Relaxed structures from a DFT study of these cases:
- tricarbonyl(trimethylenemethane)ruthenium adsorbed on a full inhibitor layer of butanethiol (bound by BuSH → C4H9S* + H*; 2.5 per nm²) on bare TiC(100)
- the reaction Ru(tmm)(CO)3 → Ru(tmm)(CO)2* + CO* (Ru(tmm)(CO)3 = tricarbonyl(trimethylenemethane)ruthenium) at a full inhibitor layer of butanethiol (bound by BuSH → C4H9S* + H*; 2.5 per nm²) on bare TiC(100)
- the reaction [C4H9S]* + Ru(tmm)(CO)3 → [C4H9S]Ru(tmm)(CO)2* + CO (Ru(tmm)(CO)3 = tricarbonyl(trimethylenemethane)ruthenium) at a full inhibitor layer of butanethiol (bound by BuSH → C4H9S* + H*; 2.5 per nm²) on bare TiC(100)
- tricarbonyl(trimethylenemethane)ruthenium adsorbed on a full inhibitor layer of butanethiol (bound by BuSH → C4H9S* + H*; 2.5 per nm²), less one molecule per cell, on bare TiC(100)
- the reaction Ru(tmm)(CO)3 → Ru(tmm)(CO)2* + CO* (Ru(tmm)(CO)3 = tricarbonyl(trimethylenemethane)ruthenium) at a full inhibitor layer of butanethiol (bound by BuSH → C4H9S* + H*; 2.5 per nm²), less one molecule per cell, on bare TiC(100)
- the reaction [C4H9S]* + Ru(tmm)(CO)3 → [C4H9S]Ru(tmm)(CO)2* + CO (Ru(tmm)(CO)3 = tricarbonyl(trimethylenemethane)ruthenium) at a full inhibitor layer of butanethiol (bound by BuSH → C4H9S* + H*; 2.5 per nm²), less one molecule per cell, on bare TiC(100)

They can include metastable forms and reference structures, such as a clean host or a free molecule. Learned potentials proposed many of the starting structures, and made any amorphous part.

A slab (C67H26O3RuS2Ti52), relaxed in r2SCAN+rVV10 with the first 52 atoms held:
151
Lattice="11.0156 0 0 0 11.0156 0 0 0 25" pbc="T T F"
C 0 0 6
Ti 2.118 0.424 6
C 4.237 0.847 6
Ti 6.355 1.271 6
C 8.473 1.695 6
Ti 10.592 2.118 6
C 1.695 2.542 6
Ti 3.813 2.966 6
C 5.931 3.389 6
Ti 8.05 3.813 6
C 10.168 4.237 6
Ti 1.271 4.66 6
C 3.389 5.084 6
Ti 5.508 5.508 6
C 7.626 5.931 6
Ti 9.745 6.355 6
C 0.847 6.779 6
Ti 2.966 7.203 6
C 5.084 7.626 6
Ti 7.203 8.05 6
C 9.321 8.473 6
Ti 0.424 8.897 6
C 2.542 9.321 6
Ti 4.66 9.745 6
C 6.779 10.168 6
Ti 8.897 10.592 6
Ti 0 0 8.16
C 2.118 0.424 8.16
Ti 4.237 0.847 8.16
C 6.355 1.271 8.16
Ti 8.473 1.695 8.16
C 10.592 2.118 8.16
Ti 1.695 2.542 8.16
C 3.813 2.966 8.16
Ti 5.931 3.389 8.16
C 8.05 3.813 8.16
Ti 10.168 4.237 8.16
C 1.271 4.66 8.16
Ti 3.389 5.084 8.16
C 5.508 5.508 8.16
Ti 7.626 5.931 8.16
C 9.745 6.355 8.16
Ti 0.847 6.779 8.16
C 2.966 7.203 8.16
Ti 5.084 7.626 8.16
C 7.203 8.05 8.16
Ti 9.321 8.473 8.16
C 0.424 8.897 8.16
Ti 2.542 9.321 8.16
C 4.66 9.745 8.16
Ti 6.779 10.168 8.16
C 8.897 10.592 8.16
Ti 10.597 2.133 10.245
Ti 2.113 0.433 10.314
Ti 6.356 1.271 10.283
C 8.476 1.704 10.337
C 1.682 2.541 10.347
Ti 3.827 2.968 10.273
C 5.933 3.389 10.318
Ti 8.064 3.816 10.288
C 10.169 4.227 10.33
Ti 1.263 4.667 10.292
C 3.394 5.098 10.315
Ti 5.512 5.506 10.262
C 7.629 5.936 10.305
Ti 9.734 6.354 10.266
C 0.851 6.783 10.332
Ti 2.962 7.179 10.28
C 5.078 7.619 10.321
Ti 7.203 8.036 10.257
C 9.322 8.464 10.313
Ti 0.425 8.879 10.286
Ti 4.657 9.753 10.322
C 6.774 10.173 10.326
Ti 8.888 10.597 10.286
C -0.001 0.012 10.365
C 4.232 0.857 10.353
C 2.539 9.326 10.36
Ti 8.42 1.732 12.401
Ti 1.777 2.679 12.402
Ti 5.948 3.468 12.358
Ti 10.127 4.365 12.445
Ti 3.442 5.068 12.389
Ti 7.616 5.931 12.363
Ti 0.793 6.74 12.397
Ti 5.148 7.576 12.351
Ti 9.26 8.442 12.357
Ti 2.525 9.292 12.415
Ti 6.812 10.098 12.368
C 8.879 10.553 12.445
Ti 10.895 10.934 12.404
Ti 4.256 0.955 12.463
C 3.821 3.01 12.491
C 8.034 3.834 12.473
C 1.275 4.674 12.461
C 5.532 5.505 12.49
C 9.732 6.354 12.502
C 7.196 8.037 12.501
C 4.674 9.702 12.475
C 6.364 1.298 12.623
C 2.968 7.205 12.628
C 0.365 8.892 12.553
C 2.068 0.489 12.76
C 10.584 2.078 12.904
H 4.969 9.731 13.549
H 0.745 8.747 13.599
C 2.808 10.878 13.847
C 10.546 2.767 14.086
S 6.995 0.921 14.274
S 2.552 6.544 14.261
O 3.828 0.436 14.425
O 10.177 3.806 14.622
H 5.302 7.652 14.646
Ru 0.868 1.257 14.709
H 5.245 2.458 14.878
C 2.132 2.608 15.15
H 2.974 8.726 15.136
H 10.876 9.566 15.185
H 9.476 10.752 15.169
H 7.543 3.556 15.321
C 6.061 2.003 15.446
C 10.53 10.579 15.356
C 3.286 7.73 15.465
H 7.302 8.822 15.523
C 4.793 7.667 15.623
O 2.823 3.31 15.745
H 4.982 9.785 15.892
C 6.963 3.035 16.091
H 5.092 6.729 16.099
H 5.6 1.329 16.172
H 5.425 4.52 16.22
H 9.685 1.882 16.336
H 2.011 10.211 16.271
C 0.148 0.301 16.41
H 2.782 7.492 16.408
C 5.321 8.874 16.398
C 1.557 0.143 16.524
C 10.718 1.643 16.548
C 6.84 8.876 16.514
H 7.686 2.543 16.752
H 7.614 5.64 16.762
C 6.152 4.05 16.891
H 7.198 9.787 16.999
H 7.198 8.024 17.094
H 2.112 0.776 17.206
H 0.22 2.318 17.219
H 4.865 8.887 17.396
C 7.046 5.104 17.527
H 5.566 3.534 17.66
H 6.466 5.836 18.094
H 7.766 4.648 18.21

A slab (C67H26O3RuS2Ti52), relaxed in r2SCAN+rVV10 with the first 52 atoms held:
151
Lattice="11.0156 0 0 0 11.0156 0 0 0 25" pbc="T T F"
C 0 0 6
Ti 2.118 0.424 6
C 4.237 0.847 6
Ti 6.355 1.271 6
C 8.473 1.695 6
Ti 10.592 2.118 6
C 1.695 2.542 6
Ti 3.813 2.966 6
C 5.931 3.389 6
Ti 8.05 3.813 6
C 10.168 4.237 6
Ti 1.271 4.66 6
C 3.389 5.084 6
Ti 5.508 5.508 6
C 7.626 5.931 6
Ti 9.745 6.355 6
C 0.847 6.779 6
Ti 2.966 7.203 6
C 5.084 7.626 6
Ti 7.203 8.05 6
C 9.321 8.473 6
Ti 0.424 8.897 6
C 2.542 9.321 6
Ti 4.66 9.745 6
C 6.779 10.168 6
Ti 8.897 10.592 6
Ti 0 0 8.16
C 2.118 0.424 8.16
Ti 4.237 0.847 8.16
C 6.355 1.271 8.16
Ti 8.473 1.695 8.16
C 10.592 2.118 8.16
Ti 1.695 2.542 8.16
C 3.813 2.966 8.16
Ti 5.931 3.389 8.16
C 8.05 3.813 8.16
Ti 10.168 4.237 8.16
C 1.271 4.66 8.16
Ti 3.389 5.084 8.16
C 5.508 5.508 8.16
Ti 7.626 5.931 8.16
C 9.745 6.355 8.16
Ti 0.847 6.779 8.16
C 2.966 7.203 8.16
Ti 5.084 7.626 8.16
C 7.203 8.05 8.16
Ti 9.321 8.473 8.16
C 0.424 8.897 8.16
Ti 2.542 9.321 8.16
C 4.66 9.745 8.16
Ti 6.779 10.168 8.16
C 8.897 10.592 8.16
C 11.007 0.004 10.325
Ti 2.131 0.444 10.321
C 4.248 0.853 10.347
Ti 6.361 1.267 10.262
C 8.46 1.698 10.315
Ti 10.597 2.133 10.271
C 1.692 2.545 10.335
Ti 3.82 2.969 10.289
C 5.937 3.38 10.33
Ti 8.052 3.815 10.282
C 10.165 4.236 10.307
Ti 1.27 4.658 10.288
C 3.39 5.094 10.319
Ti 5.515 5.507 10.273
C 7.631 5.934 10.31
Ti 9.738 6.35 10.276
C 0.846 6.781 10.337
Ti 2.959 7.173 10.289
C 5.084 7.618 10.336
Ti 7.209 8.04 10.272
C 9.32 8.47 10.321
Ti 0.415 8.889 10.293
Ti 4.669 9.748 10.334
C 6.774 10.181 10.341
Ti 8.886 10.595 10.279
C 2.54 9.313 10.37
Ti 10.928 0.042 12.35
Ti 8.515 1.732 12.363
Ti 1.671 2.623 12.426
Ti 5.949 3.458 12.39
Ti 10.153 4.239 12.376
Ti 3.428 5.047 12.402
Ti 7.643 5.92 12.38
Ti 0.772 6.719 12.411
Ti 5.161 7.577 12.371
Ti 9.281 8.456 12.37
Ti 2.514 9.261 12.398
Ti 6.836 10.13 12.423
C 2.04 0.453 12.515
Ti 4.24 0.952 12.463
C 10.567 2.131 12.507
C 3.837 3.014 12.462
C 8.064 3.831 12.486
C 1.242 4.643 12.469
C 5.539 5.503 12.489
C 9.737 6.347 12.503
C 7.213 8.047 12.518
C 4.687 9.722 12.516
C 8.899 10.591 12.468
C 0.382 8.896 12.558
C 2.977 7.191 12.653
C 6.381 1.32 12.752
H 4.746 9.52 13.611
C 2.749 0.087 13.668
H 0.555 9.038 13.655
S 2.568 6.494 14.275
S 6.445 0.702 14.439
H 8.812 1.481 14.533
O 2.5 10.156 14.48
H 5.404 6.905 14.675
O 2.211 2.678 14.957
H 8.986 10.182 15.143
C 8.075 1.095 15.249
C 3.302 2.362 15.212
H 3.376 8.525 15.287
H 0.397 0.153 15.541
C 3.493 7.471 15.539
C 4.939 7.036 15.665
H 7.701 7.334 15.675
H 10.702 1.755 15.759
O 6.624 4.324 15.827
C 5.924 3.409 15.874
C 8.62 10.863 15.92
H 7.879 1.891 15.965
H 5.825 8.969 15.96
Ru 4.882 1.856 16.094
H 4.98 6.037 16.103
C 10.947 0.823 16.272
H 7.806 10.341 16.427
H 2.938 7.28 16.462
C 5.801 8 16.474
C 7.223 7.481 16.648
C 9.728 0.176 16.917
H 4.328 10.179 16.876
H 2.786 0.146 17.006
H 0.692 1.058 17.019
C 3.864 0.114 17.097
H 7.23 6.521 17.167
H 7.835 8.179 17.221
H 10.026 10.267 17.421
H 5.342 8.176 17.453
H 9.324 0.835 17.694
H 6.459 0.08 17.761
C 5.955 1.027 17.912
C 4.529 1.029 17.961
C 3.947 2.343 18.001
H 2.869 2.437 17.951
H 6.497 1.769 18.486
H 4.46 3.12 18.556

A slab (C66H26O2RuS2Ti52), relaxed in r2SCAN+rVV10 with the first 52 atoms held:
149
Lattice="11.0156 0 0 0 11.0156 0 0 0 25" pbc="T T F"
C 0 0 6
Ti 2.118 0.424 6
C 4.237 0.847 6
Ti 6.355 1.271 6
C 8.473 1.695 6
Ti 10.592 2.118 6
C 1.695 2.542 6
Ti 3.813 2.966 6
C 5.931 3.389 6
Ti 8.05 3.813 6
C 10.168 4.237 6
Ti 1.271 4.66 6
C 3.389 5.084 6
Ti 5.508 5.508 6
C 7.626 5.931 6
Ti 9.745 6.355 6
C 0.847 6.779 6
Ti 2.966 7.203 6
C 5.084 7.626 6
Ti 7.203 8.05 6
C 9.321 8.473 6
Ti 0.424 8.897 6
C 2.542 9.321 6
Ti 4.66 9.745 6
C 6.779 10.168 6
Ti 8.897 10.592 6
Ti 0 0 8.16
C 2.118 0.424 8.16
Ti 4.237 0.847 8.16
C 6.355 1.271 8.16
Ti 8.473 1.695 8.16
C 10.592 2.118 8.16
Ti 1.695 2.542 8.16
C 3.813 2.966 8.16
Ti 5.931 3.389 8.16
C 8.05 3.813 8.16
Ti 10.168 4.237 8.16
C 1.271 4.66 8.16
Ti 3.389 5.084 8.16
C 5.508 5.508 8.16
Ti 7.626 5.931 8.16
C 9.745 6.355 8.16
Ti 0.847 6.779 8.16
C 2.966 7.203 8.16
Ti 5.084 7.626 8.16
C 7.203 8.05 8.16
Ti 9.321 8.473 8.16
C 0.424 8.897 8.16
Ti 2.542 9.321 8.16
C 4.66 9.745 8.16
Ti 6.779 10.168 8.16
C 8.897 10.592 8.16
C 0.001 0.001 10.324
Ti 2.105 0.445 10.285
C 4.247 0.855 10.347
Ti 6.36 1.263 10.27
C 8.465 1.692 10.323
Ti 10.599 2.13 10.277
C 1.689 2.545 10.319
Ti 3.812 2.968 10.29
C 5.94 3.38 10.33
Ti 8.051 3.812 10.288
C 10.168 4.234 10.311
Ti 1.27 4.651 10.293
C 3.391 5.092 10.323
Ti 5.513 5.506 10.278
C 7.632 5.932 10.312
Ti 9.739 6.349 10.28
C 0.848 6.784 10.335
Ti 2.957 7.179 10.302
C 5.082 7.626 10.342
Ti 7.208 8.042 10.278
C 9.325 8.473 10.327
Ti 0.416 8.894 10.288
C 2.54 9.319 10.35
Ti 4.671 9.753 10.305
C 6.772 10.178 10.341
Ti 8.896 10.595 10.29
Ti 2.528 9.381 12.35
Ti 10.998 0.045 12.37
Ti 4.173 0.909 12.397
Ti 8.524 1.716 12.371
Ti 1.677 2.565 12.428
Ti 5.943 3.445 12.388
Ti 10.162 4.235 12.382
Ti 3.42 5.041 12.403
Ti 7.644 5.916 12.38
Ti 0.783 6.724 12.4
Ti 5.155 7.583 12.375
Ti 9.292 8.459 12.377
Ti 6.841 10.121 12.424
C 2.117 0.43 12.496
C 10.58 2.119 12.508
C 3.826 2.99 12.462
C 8.066 3.824 12.49
C 1.246 4.642 12.478
C 5.538 5.495 12.496
C 9.741 6.347 12.503
C 7.218 8.043 12.514
C 8.908 10.588 12.488
C 2.98 7.196 12.615
C 0.408 8.905 12.565
C 4.662 9.731 12.56
C 6.368 1.311 12.747
H 4.356 9.935 13.621
H 0.599 9.066 13.659
S 2.566 6.566 14.249
S 6.39 0.635 14.395
H 8.697 1.492 14.61
H 5.37 6.881 14.624
O 2.03 2.515 14.833
C 3.104 2.104 15.026
H 3.462 8.653 15.087
H 8.826 10.14 15.165
C 7.956 1.066 15.299
C 3.506 7.622 15.445
H 0.257 11.006 15.436
H 7.691 7.243 15.452
C 4.925 7.107 15.606
H 10.668 1.625 15.672
C 5.578 3.193 15.824
O 6.189 4.17 15.836
H 5.952 8.979 15.843
Ru 4.649 1.563 15.953
H 7.709 1.839 16.025
C 8.508 10.83 15.954
H 4.882 6.129 16.089
C 10.885 0.689 16.188
H 2.942 7.565 16.38
C 5.887 8.016 16.363
C 7.274 7.391 16.453
H 7.708 10.329 16.501
H 4.207 9.851 16.78
H 2.597 10.738 16.77
C 9.669 0.113 16.899
H 0.678 0.888 16.892
H 7.237 6.419 16.947
C 3.671 10.778 16.909
H 7.964 8.028 17.01
H 5.5 8.217 17.369
H 9.946 10.202 17.411
H 9.334 0.807 17.678
H 2.488 2.046 17.682
H 6.208 10.906 17.724
C 4.22 0.731 17.801
C 5.645 0.808 17.84
C 3.564 2.005 17.803
H 6.11 1.581 18.44
H 4.002 2.814 18.374
